Calculated properties

| Compound | System | Functional | Remark | Activation barrier from the adsorbed reactant [eV] |
|---|---|---|---|---|
| reaction Ru(dmbd)(CO)3* → Ru(CO)3* + dmbd* on Ru(10-15) precovered with 1.2 dmbd per nm² | 1.69 nm² cell, dmbd: 2,3-dimethylbutadiene | r2SCAN+rVV10//rev-vdW-DF2 | the same calculation in rev-vdW-DF2 missed its lab check on clean surfaces' barriers; an adsorbed state may be short-lived | 0.33 |
| ring opening of adsorbed cyclo[C(CF3)CHC(CF3)OSiO] to SiOC(CF3)(CHC(CF3)(O))* on Ir(111) | - | RPBE//rev-vdW-DF2 | - | 0.82 |